amorphous HfO2 with 6.7 OH per 100 Å² of surface, reaction O-H* + Hf(MeCp)2Me2 → O-Hf(MeCp)Me2* + MeCpH (Hf(MeCp)2Me2 = dimethylbis(methylcyclopentadienyl)hafnium), 1.19 nm² cell, gas at 10 Pa | transition-state theory on optB88-vdW//r2SCAN+rVV10 (remark: r2SCAN+rVV10 missed its lab check on sticking probabilities; a lower path may exist; crowded by its periodic images; one patch of a glass that a learned potential made; with estimated vibrations) | log10 of the rate constant from the adsorbed state in s⁻¹ at 250 °C -0.5
amorphous WO3 with 4.1 OH per nm² (a model of tungsten's native oxide) versus amorphous HfO2 with 6.7 OH per nm², initial uptake of tetrakis(dimethylamido)hafnium after the inhibitor bis(dimethylamino)dimethylsilane (100 Pa; a full layer wherever it stays), precursor at 10 Pa | transition-state theory on r2SCAN+rVV10 (no better than guessing on published processes) (remark: this method missed its lab check on sticking probabilities; first steps on ideal surfaces, not a film's selectivity; one patch of a glass that a learned potential made; the limits are for a further step that takes 1 s or no time; this approach missed its lab check on selectivity; uptake on HfO2 is rough; uptake on oxidised W is rough) | lower limit of log10 of the uptake rate on oxidized W over that on HfO2 at 150 °C -8.4 | lower limit of log10 of the uptake rate on oxidized W over that on HfO2 at 250 °C -6.5 | lower limit of log10 of the uptake rate on oxidized W over that on HfO2 at 350 °C -5.1 | upper limit of log10 of the uptake rate on oxidised W over that on HfO2 at 150 °C -3.2 | upper limit of log10 of the uptake rate on oxidised W over that on HfO2 at 250 °C -2.2 | upper limit of log10 of the uptake rate on oxidised W over that on HfO2 at 350 °C -1.5
alpha-quartz SiO2 (P3221), As on Si's site next to C on O's site, charge 0, spin 1/2, about C1 symmetry, nucleus: O with 1 Si at 1.61 Å and 1 As at 1.79 Å, 2.67 Å from the atom with the most spin | r2SCAN on HSE06 geometries | ¹⁷O nuclear quadrupole coupling e²Qq/h -6.09 MHz | spin density integrated over the atom's Voronoi cell 0.019 electrons
gas-phase dissociation SeMeBr⁻ → SeMe + Br⁻ | ωB97M-V//ωB97X-D3(BJ) (remark: not checked against measurements) | energy change on dissociation at 0 K 0.44 eV
Ca and Ta co-doped wurtzite GaN (25% and 12.5% of cation sites, respectively), stress-free, one quasi-random Ga30Ca12Ta6N48 cell, single domain | r2SCAN+rVV10 | clamped-ion elastic constant C33 336 GPa
electron-induced dipolar dissociation of gaseous SnH(OH)2 into H⁻ and Sn(OH)2⁺ | r2SCAN-D4//ωB97X-D3(BJ) (remark: not checked against measurements) | thermochemical onset at 0 K 9.60 eV
the gas-phase ligand exchange Rh(CH2CHCH2)3 + SiH2Cl2 → RhH(CH2CHCH2)2 + SiHCl2CH2CHCH2 | transition-state theory with Eckart tunneling on PW6B95-D3(BJ)//ωB97X-D3(BJ) (remark: not checked against measurements; part of the path wasn't followed, so the barrier may be higher) | log10 of the bimolecular rate constant in cm³/(molecule·s) at 100 °C (high-pressure limit) -25.7 | log10 of the bimolecular rate constant in cm³/(molecule·s) at 200 °C (high-pressure limit) -23.5 | log10 of the bimolecular rate constant in cm³/(molecule·s) at 300 °C (high-pressure limit) -22.1 | log10 of the bimolecular rate constant in cm³/(molecule·s) at 400 °C (high-pressure limit) -21.1
gaseous InH3(NMe3) | PBE0-D3(BJ) | molecular dipole moment 4.31 D | energy of the highest occupied molecular orbital -7.30 eV | computed HOMO-LUMO energy gap 6.86 eV | ZPE correction to the electronic energy 369.7 kJ mol⁻¹ | absolute entropy at 298 K (standard state) 374 J/(mol K) | harmonic frequency of the strongest IR band 1749 cm^-1
TaN(001)/a-Al2O3/TaN(001) (+4.8 O/nm²), Al atom (bonded to 5 O at 1.74 to 2.14 Å; 5.4 Å into the amorphous Al2O3 from the electrode's outer plane) in a stack | LAK ΔSCF on r2SCAN geometries (remark: atoms' shifts narrowly missed their lab check; one small model of the interface; the stack has a lower, rebuilt form; the oxide's binding energies are probably too high) | BE(Al 2p) from the Fermi level after calibration against a single measured line 76.14 eV
wet-etch step in which HF and H3O⁺ in water jointly break the Si-Ge bond of the SiGe cluster model Si(GeH3)(OH)2-GeH3, 3 further explicit waters, etchant at 1 mol/L, its parts already together, associative path | ωB97M-V/C-PCM//B3LYP-D4 (remark: this method missed its lab check) | Gibbs free energy of the reactant complex relative to the separated reactants at 25 °C 19.7 kJ mol⁻¹ | free energy of TS1 (Si–F formation with H transfer) relative to the isolated reactants at 25 °C 73.1 kJ mol⁻¹ | ΔG(INT1, adduct) at 25 °C relative to separated reactants 76.1 kJ mol⁻¹ | Gibbs energy of the Si–Ge cleavage transition state (TS2) at 25 °C measured from the reactants at infinite separation 94.5 kJ mol⁻¹ | Gibbs free energy of the second intermediate (bond cleaved, new group on the central atom) relative to the separated reactants at 25 °C 83.4 kJ mol⁻¹ | ΔG of the product complex vs. separated reactants (25 °C) -95.1 kJ mol⁻¹
P in place of one Ni atom in the top plane of the ferromagnetic Ni(111) surface | RPBE on rescaled rev-vdW-DF2 geometries (remark: the same calculation in rev-vdW-DF2 missed its lab check on pure metals) | substitution energy of P for Ni (P referenced to gas-phase PH3 minus 3/2 H2, Ni to ferromagnetic bulk Ni) -1.50 eV | segregation energy ΔE_seg referenced to a like site 4.0 Å beneath the surface (negative values favour this site) -0.83 eV
Σ5 (430)/(100)[001] asymmetric tilt grain boundary in fcc Rh | LAK + Landauer transport (remark: the same calculation in r2SCAN missed its lab check) | RA 0.475 fΩ m² | mean electron reflection probability for incidence from the (430) grain 52.6 % | mean electron reflection probability for incidence from the (100) grain 53.4 % | Landauer–Büttiker conductance per unit area 1.116 ×10¹⁵ S/m²
Si(111):H with one H on every atop site, band of the rock of CH3 bonded to N (mixed with the rock of CH3 bonded to C; the higher in wavenumber of 2 such; 3 modes per cell) at the reacting site after the step Si-H* + Hf(NEtMe)4 → Si-Hf(NEtMe)3* + HNEtMe, 1.2 nm² cell | r2SCAN+rVV10 (remark: the product may have lower forms) | relative contribution of the named vibration to the band 35 %
4H-SiC, C vacancy adjacent to Ga on the Si site (VC–GaSi), on the hexagonal site of Si and the quasi-cubic site of C, net spin 1 μB at charge 0 and 0 μB at charge -1, in a metastable form at charge 0 | DD-r2SCAN | acceptor ionization energy (0/−) 2.67 eV | (0/−) defect level below the bottom of the conduction band 0.83 eV
amorphous In-Ga mixed oxide with a molar In-to-Ga ratio of 1:1, In atom (bonded to 5 O; 3.25 Å from the defect) at an O vacancy holding one H (charge -1; as H on metal; the missing O was bonded to 3 In; nearest metals In at 1.7 Å, In at 1.9 Å, In at 2.4 Å, Ga at 3.4 Å and In at 3.4 Å) | r²SCAN (remark: such values missed their lab check, which had only other elements; a learned potential made the glass; metals trap two of the electrons, and in HSE06 such forms are almost never as stable as charge +1) | ¹¹⁵In nuclear quadrupole coupling constant (C_Q) 160 MHz | asymmetry parameter of the nuclear quadrupole interaction 0.87
wurtzite Al0.75Sc0.25N with La on 12.5% of the cation sites, stress-free, one quasi-random Al30Sc12La6N48 cell, uniform polarization reversal through the layered hexagonal structure | r2SCAN+rVV10 (remark: this method missed its lab check; real films switch at far lower fields) | ideal coercive field from the steepest point of the switching energy profile, forward 21.4 MV/cm | backward intrinsic coercive field (maximum-slope estimate from the switching path) 25.8 MV/cm
C14 Mg2Sr (No. 194), r2SCAN structure | HSE06 + Boltzmann transport with a constant mean free path (remark: the same calculation in r2SCAN missed its lab check) | single-band carrier concentration at 295 K from the absolute value of the mean RH 0.754 ×10²² cm⁻³ | Hall mobility per nm of mean free path at 295 K 4.09 cm²/Vs
P-4m2 Si3Ge with 7.5×10²⁰ As atoms/cm³ occupying 2.08% of the Si positions, ordered alloy, periodic array of neutral dopants, site beside 2 Si and 2 Ge, at the undoped r2SCAN lattice, site symmetry mm2, no spin-orbit coupling | r²SCAN (remark: not checked against measurements; another form is close in energy, and other methods may prefer it) | cell volume times rms matrix element of the dopant potential between conduction states separated by 0.57 Å⁻¹ and lying 0.21 eV from the band edge 17 eV Å³
organosilicate glass (SiCOH) with two methyl groups to three Si (modelled as Si27C18O45H54), reaction Si-CH3 + NH3 → Si-NH2 + CH4 of one molecule with one Si-CH3 bond, at one 1.83 Å bond picked as typical, with the attacked Si bonded to 3 O and 1 C, and the leaving C to 3 H and 1 Si at angles of 108°, 111° and 113° to the bond, with the molecule beside it, before it reacts | r2SCAN+rVV10 (remark: the glass is a bond-switching model) | Bader atomic charge Q of the attacked silicon centre 3.15 e | Bader charge on the leaving C atom -0.80 e | QTAIM charge of the molecule's N atom -1.19 e | net Bader charge on the transferring H 0.39 e
gas-phase ion-pair formation e⁻ + InMeF → InF⁻ + CH3⁺ + e⁻ | ωB97M-V//ωB97X-D3(BJ) (remark: not checked against measurements) | thermochemical onset at 0 K 10.06 eV
clean Si(001)-(2×1) under +3.0% biaxial strain, reaction 2 Sb (top layer) → Sb2(g) + a dimer vacancy (desorption of a group V dimer) at the two atoms of one dimer (bare Sb and bare Sb), 2.51 nm² cell | rev-vdW-DF2//r2SCAN+rVV10 (remark: not checked against measurements; no saddle was found) | activation barrier 5.39 eV
V_O in amorphous Ga-Zn-O (Ga:Zn = 1:2 at. ratio), mean over samples, Fermi level at the conduction band minimum, against ½O2 | HSE06 (relaxed in HSE06) (remark: a learned potential made the glass; not checked against measurements) | minimum formation energy among the sites for charge +2 3.13 eV | minimum formation energy among the sites for charge 0 2.82 eV
diffusion of the Si self-interstitial along the (111) twin boundary in MnP-type NiSi | r²SCAN (remark: not checked against measurements) | diffusion barrier along [1-10] 1.61 eV | Em in the plane, perpendicular to [1-10] 1.86 eV
amorphous Si3N4 with 4.3 NH2 and 4.3 NH per nm², reaction N-H* + MoCp2H2 → N-MoH(C5H5)2* + H2 (MoCp2H2 = bis(cyclopentadienyl)dihydridomolybdenum) at a full inhibitor layer of acetylacetone (enol) (bound by Hacac + NH2* → C5H7O2* + NH3; 3.4 per nm²), less one molecule per cell,, 1.16 nm² cell | r2SCAN+rVV10 (remark: a spectator ligand has slipped on or left its metal; an unconfirmed saddle; one patch of a glass that a learned potential made; the slab has a lower form) | Bader net atomic charge of the reacting N at the saddle point -1.70 e | Bader net atomic charge of the reacting Mo at the saddle point 1.48 e